[r2SCAN-L] Be₂C (Fm-3m, cubic): lattice parameter along the a axis = 4.322 Å; vs experimental value: a = 4.34 Å (CaF2 type)
[r2SCAN+D4] β-K2SO4-type Tl₂SeO₄: formation enthalpy = -0.97 eV atom⁻¹; vs experimental value: formation enthalpy -635.8 kJ/mol (298.15 K, solubility measurements)